Computed values

When TlCuCdS₂ (thallium copper cadmium sulfide) in P2/c is calculated with DFT-PBEsol, the E_f is -0.3 eV/atom. When Zr4FeNiBi2 in Pm is calculated with N12, the E_f is -0.4 eV/atom. When Ti₃V₂ZrGe₂Si in Amm2 is calculated with MACE-MPA-0 (machine-learned potential), the E_f is -0.5 eV/atom. When Ni₇Ge₃Si in P6̄m2 is calculated with DFT-r2SCAN, the E_f is -0.3 eV/atom.